Calculated properties

Within DFT-r2SCAN, GeSiC2 in P-4m2 is found to have a volume per atom of 11.1 Å³ per atom.